DFT results

Pb2Zn2S3Se [P3m1, No. 156] was studied in LDA, where its cell volume per atom equals 25.6 Å^3/atom.
RuNi3Al4 [P4/mmm] was studied in HSE06, where its calculated energy gap equals 0.00 eV.
Within GGA-PBEsol, LaIrCu [P-6m2, No. 187] is found to have a calculated energy gap of 0.00 eV.
V4FeW3 [Im-3m, No. 229] (+3.6% shear strain between [110] and [001]) was studied in AM05, where its near-Fermi-level density of states (DOS, window half-width ≈ 0.2 eV) equals 0.542 states/eV per atom, its total energy per atom referenced to zero strain equals 4.458 meV/atom and its tangential stress equals 3.161 GPa.
Within PET-OMAD-S (machine-learned potential), MgAg2SnS4 [P-42m, No. 111] is found to have a Voigt–Reuss–Hill shear modulus of 18.24 GPa, an aggregate Young's modulus Y (VRH) of 49.51 GPa, a stiffness matrix element C11 of 72.04 GPa, a stiffness matrix element C12 of 50.28 GPa, a stiffness matrix element C13 of 50.29 GPa and a stiffness matrix element C33 of 72.88 GPa.
Zr2SnPtS8 [P3m1, No. 156] was studied in r²SCAN+rVV10, where its density equals 4.783 g/cm3, its mean nearest-neighbour (NN) spacing equals 2.522 Å, its unit-cell edge length a equals 3.635 Å, its cell parameter along the c axis equals 22.84 Å and its mean bond length between the Zr site and its 6 nearest neighbours equals 2.557 Å.
Within RPA@r²SCAN, TiNbMo4 [P-3m1, No. 164] is found to have a formation energy from the elements of -0.09 eV/atom.
Na4Mg2Zn2SbAs3 [Fmm2, No. 42] was studied in HSE06, where its ω_max(Γ) of the simulation cell equals 277.8 cm^-1.